DFT results

Crystal; Symmetry; Theory; Theoretical electronic band gap [eV]; expt.
beta-PbO; -; HSE06; 3.06; band gap = 2.8 eV (massicot (β), approximate value)
BaOsH₈; I4̄m2, no. 119; r²SCAN; 3.70; -